Compound; Symmetry; System; Method; Remark; Result
HfGe₂SiO₈; P3; -; PBE; -; CBM effective mass 0.71 m0
Ge5Si7; P3m1; -; PBE; -; "a 3.930 angstrom; c-axis length 19.48 angstrom; crystal density 3.568 g/cm3; mean NN distance 2.401 angstrom"
In₃PSb₂; I4/mmm; uniaxial strain ε = -0.8% along [100]; r²SCAN; -; "D(E) averaged from about 0.2 eV below to about 0.2 eV above EF 0.549 states/eV per atom; energy difference ΔE with respect to the unstrained lattice 0.352 meV/atom; uniaxial stress (tension positive) -0.500 GPa"
AuTe₂I; Pmma; -; PBE+D3; doubtful; D(E) averaged from about 0.2 eV below to about 0.2 eV above EF 0.169 states/eV per atom